DFT results

[r²SCAN] Cs2SbTl (#44), arsenic incorporated on the antimony sublattice, 1 in 9: energy of substitution = 0.14 eV
[MACE-MPA-0 (machine-learned potential)] LaMg2Pd2 (#139), scandium incorporated on the lanthanum sublattice, 1 in 5: energy of substitution = 0.94 eV
[GGA-PBEsol] AgGaTe2 (I-42d), Be substituting for Ag, 1 in 8 (remark: doubtful): energy of substitution = 0.48 eV
[MACE-MPA-0 (machine-learned potential)] TiSi2-type Al2Ru, oxygen incorporated on the aluminum sublattice, 1 in 16: energy of substitution = 0.85 eV
[r²SCAN] BaMoO4 (#15), arsenic incorporated on the molybdenum sublattice, 1 in 4 (remark: doubtful): energy of substitution = 5.40 eV
[PET-OMat-S (machine-learned potential)] AgTiZn6 (#123), aluminum incorporated on the zinc sublattice (next to 2 Ag, 2 Ti and 8 Zn), 1 in 24: energy of substitution = -0.03 eV
[HSE] Al2CaTe4 (#66), bismuth incorporated on the tellurium sublattice (site 2 of 2), 1 in 16 (remark: doubtful: it includes the strain energy of another functional's geometry): energy of substitution = 2.14 eV
[r2SCAN+rVV10] Mg2Pb2S3Se (Pm), Sb substituting for S (site 3 of 3), 1 in 12: energy of substitution = 3.25 eV
[r2SCAN+rVV10] HfPt2S3Se3, As substituting for S (site 2 of 3) in a sheet, 1 in 9: energy of substitution = 0.69 eV
[r²SCAN] AlIrRhZn (#216), silver incorporated on the rhodium sublattice, 1 in 8 (remark: doubtful): energy of substitution = 1.44 eV
[r2SCAN+SOC] Al4AuCaGe2 (#166), indium incorporated on the aluminum sublattice (next to 1 Au and 3 Ge), 1 in 16: energy of substitution = 0.42 eV
[r2SCAN+SOC] Co2AlSi2 (P-3m1), In substituting for Si, 1 in 18 (remark: doubtful: it includes the strain energy of another functional's geometry): energy of substitution = 1.84 eV
[DFT-LDA] NpNi2Si2 (I4/mmm), Al substituting for Si, 1 in 16 (remark: doubtful: it includes the strain energy of another functional's geometry): energy of substitution = 1.17 eV
[HSE] CoO6Sc2Sn (#146), nitrogen incorporated on the oxygen sublattice (site 1 of 2), 1 in 24: energy of substitution = 4.93 eV
[r²SCAN] In6Ir (#123), magnesium incorporated on the indium sublattice (site 1 of 3), 1 in 24: energy of substitution = -0.35 eV
[r2SCAN+rVV10] GeO4Zr (#88), boron incorporated on the germanium sublattice, 1 in 8: energy of substitution = 1.93 eV